When CsCl-type PrCd is calculated with r²SCAN, the vibrational free energy (50 K) is 13 meV/atom, the vibrational free energy (100 K) is 3 meV/atom, the vibrational free energy (200 K) is -32 meV/atom, the vibrational free energy (298 K) is -79 meV/atom, the vibrational free energy (600 K) is -269 meV/atom and the vibrational free energy (1000 K) is -581 meV/atom.

When GeSbTe3 (space group R-3) is calculated with r2SCAN+rVV10, the vibrational free energy (50 K) is 19 meV/atom, the vibrational free energy (100 K) is 10 meV/atom, the vibrational free energy (200 K) is -20 meV/atom, the vibrational free energy (298 K) is -62 meV/atom, the vibrational free energy (600 K) is -235 meV/atom and the vibrational free energy (1000 K) is -524 meV/atom.

We ran r²SCAN on Sc$_2$Se$_3$ (space group R$\bar{3}$) and found that its vibrational free energy (50 K) is 30 meV/atom, its vibrational free energy (100 K) is 26 meV/atom, its vibrational free energy (200 K) is 7 meV/atom, its vibrational free energy (298 K) is -23 meV/atom, its vibrational free energy (600 K) is -158 meV/atom and its vibrational free energy (1000 K) is -397 meV/atom.

We ran r²SCAN on Am$_2$Ge$_2$O$_7$ (space group Fd$\bar{3}$m) and found that its vibrational free energy (50 K) is 64 meV/atom, its vibrational free energy (100 K) is 63 meV/atom, its vibrational free energy (200 K) is 54 meV/atom, its vibrational free energy (298 K) is 37 meV/atom, its vibrational free energy (600 K) is -50 meV/atom and its vibrational free energy (1000 K) is -222 meV/atom.

We ran r2SCAN+U on ordered Ba$_{0.5}$Ca$_{0.5}$Fe$_2$O$_4$ (space group P$\bar{3}$1m) and found that its vibrational free energy (50 K) is 62 meV/atom, its vibrational free energy (100 K) is 60 meV/atom, its vibrational free energy (200 K) is 48 meV/atom, its vibrational free energy (298 K) is 29 meV/atom, its vibrational free energy (600 K) is -66 meV/atom and its vibrational free energy (1000 K) is -249 meV/atom.

When HfNCl (space group R-3m) is calculated with r2SCAN+rVV10, the vibrational free energy (50 K) is 58 meV/atom, the vibrational free energy (100 K) is 56 meV/atom, the vibrational free energy (200 K) is 44 meV/atom, the vibrational free energy (298 K) is 24 meV/atom, the vibrational free energy (600 K) is -76 meV/atom and the vibrational free energy (1000 K) is -264 meV/atom.

When La$_2$MgZrO$_6$ (space group P2$_1$/c) is calculated with r²SCAN, the vibrational free energy (50 K) is 58 meV/atom, the vibrational free energy (100 K) is 56 meV/atom, the vibrational free energy (200 K) is 46 meV/atom, the vibrational free energy (298 K) is 27 meV/atom, the vibrational free energy (600 K) is -67 meV/atom and the vibrational free energy (1000 K) is -249 meV/atom.

When α-Zn$_3$P$_2$ (space group P4$_2$/nmc) is calculated with r²SCAN, the vibrational free energy (50 K) is 33 meV/atom, the vibrational free energy (100 K) is 29 meV/atom, the vibrational free energy (200 K) is 8 meV/atom, the vibrational free energy (298 K) is -23 meV/atom, the vibrational free energy (600 K) is -159 meV/atom and the vibrational free energy (1000 K) is -399 meV/atom.

We ran r²SCAN on ordered Sr$_{0.25}$Ca$_{0.75}$TiO$_3$ (space group Pm) and found that its vibrational free energy (50 K) is 63 meV/atom, its vibrational free energy (100 K) is 62 meV/atom, its vibrational free energy (200 K) is 53 meV/atom, its vibrational free energy (298 K) is 36 meV/atom, its vibrational free energy (600 K) is -51 meV/atom and its vibrational free energy (1000 K) is -223 meV/atom.

We ran r2SCAN+rVV10 on La2Cl5 (space group P21/m) and found that its vibrational free energy (50 K) is 28 meV/atom, its vibrational free energy (100 K) is 23 meV/atom, its vibrational free energy (200 K) is 2 meV/atom, its vibrational free energy (298 K) is -29 meV/atom, its vibrational free energy (600 K) is -171 meV/atom and its vibrational free energy (1000 K) is -418 meV/atom.

When AgCuCdSiTe4 (space group I-4) is calculated with r2SCAN+rVV10, the vibrational free energy (50 K) is 23 meV/atom, the vibrational free energy (100 K) is 16 meV/atom, the vibrational free energy (200 K) is -12 meV/atom, the vibrational free energy (298 K) is -51 meV/atom, the vibrational free energy (600 K) is -213 meV/atom and the vibrational free energy (1000 K) is -489 meV/atom.

We ran r²SCAN on BaBiPtO6 (space group P312) and found that its vibrational free energy (50 K) is 56 meV/atom, its vibrational free energy (100 K) is 53 meV/atom, its vibrational free energy (200 K) is 40 meV/atom, its vibrational free energy (298 K) is 18 meV/atom, its vibrational free energy (600 K) is -87 meV/atom and its vibrational free energy (1000 K) is -282 meV/atom.